- TlSr2CaCu2O7 (space group P4/mmm): r²SCAN ρλ along the worst axis 351 ×10⁻¹⁶ Ω m²
- Ag1 Hf1 In1 (space group Cmcm): r²SCAN ρλ along the worst axis 38.4 ×10⁻¹⁶ Ω m²
- H1 N1 U1 (space group R-3m): r²SCAN ρλ along the worst axis 52.3 ×10⁻¹⁶ Ω m², transport spin polarisation 100 %
- C5 Hf1 Zr4 (space group I4/mmm): r²SCAN ρλ along the worst axis 36.1 ×10⁻¹⁶ Ω m²
- Al1 Zn2 (space group P-3m1): r²SCAN ρλ along the worst axis 8.42 ×10⁻¹⁶ Ω m²
- Au4 Ca3 Ga7 (space group C2/m): r²SCAN ρλ along the worst axis 27.9 ×10⁻¹⁶ Ω m²
- La1 Mg1 Ni10 (space group Pmmm): r²SCAN ρλ along the worst axis 15.6 ×10⁻¹⁶ Ω m², transport spin polarisation 15 %
- Ag1 Al3 Ge2 La3 (space group P-62m): r²SCAN ρλ along the worst axis 40.3 ×10⁻¹⁶ Ω m²